Calculated properties

monoclinic Ta2MgS6 [C2/m] by MACE-MPA-0 (machine-learned potential) -> VRH shear modulus G 12.50 GPa, Young's modulus (Voigt–Reuss–Hill average) 32.49 GPa, isotropic Poisson ratio (VRH) 0.300, longitudinal sound speed in the polycrystalline material 3.309 km/s, S-wave velocity of the polycrystalline material 1.769 km/s, θD from the mean sound velocity 196.7 K